Calculated properties

Calculations on trigonal Pt$_9$GaSn$_2$ (P$\bar{3}$m1) with DFT (r2SCAN) yield a DOS within ~0.4 eV of E$_F$ of 0.371 states/eV per atom.

Calculations on orthorhombic TaNb$_3$P$_4$ (Pmm2) with DFT-PBEsol yield a DOS within ~0.4 eV of E$_F$ of 0.317 states/eV per atom.

Calculations on P substituting for Se (site 2 of 3) in ZrPt2Se6 (P-3m1) (1 in 24) with r2SCAN+D3(BJ) yield a DOS within ~0.4 eV of E$_F$ of 0.184 states/eV per atom.

With DFT-PBEsol, we obtain for Fe replacing Ti (Fe$_{Ti}$) in rhombohedral HfTiH$_4$ (R$\bar{3}$m) (site fraction 1/4) a DOS within ~0.4 eV of E$_F$ of 0.405 states/eV per atom.

Calculations on A15 Nb$_3$In with MS2 yield a DOS within ~0.4 eV of E$_F$ of 1.303 states/eV per atom.

Calculations on In replacing Hg (In$_{Hg}$) in rhombohedral Cu$_3$HgC (R$\bar{3}$m) (site fraction 1/7) with DFT-PBE yield a DOS within ~0.4 eV of E$_F$ of 0.305 states/eV per atom.

Calculations on trigonal Ga$_3$NPAs (P3m1) with DFT-PBE yield a DOS within ~0.4 eV of E$_F$ of 0.082 states/eV per atom.

With vdW-DF-cx, we obtain for Ge replacing Sb (Ge$_{Sb}$) in NiAs-type NiSb (site fraction 1/16) a DOS within ~0.4 eV of E$_F$ of 0.524 states/eV per atom.

With DFT-PBEsol, we obtain for V substituting for W in WMoN2 (P-3m1) (1 in 9) a DOS within ~0.4 eV of E$_F$ of 0.457 states/eV per atom.

Calculations on a neutral S vacancy in Zr2CS MAX phase (P63/mmc) (32-atom cell) with DFT-PBEsol yield a DOS within ~0.4 eV of E$_F$ of 0.266 states/eV per atom.

Calculations on monoclinic Zr$_2$TiN$_3$ (P2/m) with optB86b-vdW yield a DOS within ~0.4 eV of E$_F$ of 0.397 states/eV per atom.

Calculations on NiAs-type MnSb (P63/mmc) with DFT (r2SCAN) yield a DOS within ~0.4 eV of E$_F$ of 0.402 states/eV per atom, a spin polarisation of the electronic states near the Fermi level of 6.76 % and a maximum atom-resolved spin moment of 3.662 Bohr magnetons. In experiments on it, the ordered moment is 3.3 μB (NiAs type, powder, for Mn, 293 K, magnetic form factor extrapolated to zero scattering vector, neutron diffraction).